Computed values

We ran PBEsol on trigonal Mo3Re7 (P3m1) (at 10 GPa) and found that its dilatation ΔV/V is -2.702 %.
We ran PBE+D3(BJ) on trigonal AlB3N2P2 (P3m1) (at 1.5 GPa) and found that its dilatation ΔV/V is -1.363 %.
We ran PBEsol on trigonal MnVAsP (P3m1) (at 3 GPa) and found that its dilatation ΔV/V is -2.087 %.
We ran PBE+D3(BJ) on hexagonal ordered W0.5Mo0.5S2 (P-6m2) (at 3 GPa) and found that its dilatation ΔV/V is -4.561 %.
When tetragonal KTi2TaO6 (P4mm) (at 15 GPa) is calculated with PBE (remark: not the ground state), the dilatation ΔV/V is -18.75 %.
We ran PBEsol on La2ScAlO6 (P4/mmm) (at 6 GPa) and found that its dilatation ΔV/V is -2.972 %.
When TaWAs2Cl2 (P-6m2) (at 2 GPa) is calculated with PBE+D3(BJ), the dilatation ΔV/V is -3.223 %.
When trigonal Ti2NbAlC2 (P3m1) (at 12 GPa) is calculated with PBE, the dilatation ΔV/V is -6.045 %.
We ran PBEsol on trigonal TiSi2C2Sn (P3m1) (at 4 GPa) and found that its dilatation ΔV/V is -2.623 %.
We ran PBE on rhombohedral TiYSc2O6 (R32) (at 15 GPa) and found that its dilatation ΔV/V is -9.290 %.
When trigonal InVCSn (P3m1) (at 1 GPa) is calculated with PBE, the dilatation ΔV/V is -1.724 %.
When CuPt-ordered In0.5Ga0.5Sb (R3m) (at 2 GPa) is calculated with PBEsol, the dilatation ΔV/V is -3.874 %.
When trigonal ZnSiN2 (P3m1) (at 1.5 GPa) is calculated with PBE, the dilatation ΔV/V is -0.871 %.
When rhombohedral MgCd2Zn2S5 (R3m) (at 2 GPa) is calculated with PBE, the dilatation ΔV/V is -3.159 %.
When trigonal Ta3Re7 (P3m1) (at 2 GPa) is calculated with PBEsol, the dilatation ΔV/V is -0.622 %.
When NiAs-type CrSb (P63/mmc) (at 2.5 GPa) is calculated with LDA, the dilatation ΔV/V is -2.203 %.
We ran PBE on rhombohedral In2CTe (R-3m) (at 1 GPa) and found that its dilatation ΔV/V is -1.376 %.
We ran LDA on tetragonal Ca2BiTaO6 (I4/m) (at 4 GPa) and found that its dilatation ΔV/V is -2.540 %.
We ran PBEsol on hexagonal WO3 (P6/mmm) (at 20 GPa) and found that its dilatation ΔV/V is -8.951 %.
We ran PBE on trigonal ScGa3Al2N6 (P3m1) (at 4 GPa) and found that its dilatation ΔV/V is -2.217 %.
We ran PBE on trigonal HfZrSnO6 (P3m1) (at 5 GPa) and found that its dilatation ΔV/V is -2.149 %.
We ran PBEsol on tetragonal YInAlN3 (P4mm) (at 3 GPa) and found that its dilatation ΔV/V is -1.635 %.
When NbMoN2 (P-6m2) (at 2.5 GPa) is calculated with r²SCAN, the dilatation ΔV/V is -0.735 %.
We ran PBE+D3(BJ) on trigonal V2SSe2 (P-3m1) (at 3 GPa) and found that its dilatation ΔV/V is -22.41 %.
We ran PBEsol on 15R-ZnS (R3m) (at 3 GPa) and found that its dilatation ΔV/V is -3.449 %.
When Ruddlesden-Popper Ba2PbO4 (at 15 GPa) is calculated with PBE, the dilatation ΔV/V is -12.17 %.
We ran PBEsol on Re3O4 (R-3m) (at 6 GPa) and found that its dilatation ΔV/V is -1.741 %.
We ran PBE on rhombohedral Pd3In3Sn2 (R3m) (at 6 GPa) and found that its dilatation ΔV/V is -8.824 %.
When hexagonal Sc5C3N (P63mc) (at 6 GPa) is calculated with PBEsol, the dilatation ΔV/V is -4.350 %.
We ran PBEsol on rhombohedral In3Ga2P3As2 (R3m) (at 1 GPa) and found that its dilatation ΔV/V is -1.432 %.
We ran r²SCAN on tetragonal Co2Pt3Si10 (I4/mmm) (at 3 GPa) and found that its dilatation ΔV/V is -1.603 %.
We ran PBE on tetragonal BaNi2As2 (at 3 GPa) and found that its dilatation ΔV/V is -4.249 %.